When an Al vacancy in AlCu (No. 12) (Al site, Wyckoff position 2d, β = 125°) is calculated with PBEsol + defect scattering theory (remark: not checked against measurements), the orientationally averaged specific residual resistivity (dilute limit) is 7.48 μΩ cm per at.%.
When non-polar orthorhombic (Pbcn) HfO2 with Zr on 75% of the cation sites, with the dopants filling adjacent cation planes in turn, normal to the polar phase's a axis (supercell of Zr24Hf8O64, σij = 0 for all components) is calculated with GGA-PBEsol (remark: not checked against measurements), the relative energy with respect to the ferroelectric Pca2_1 phase is 96.8 meV per formula unit.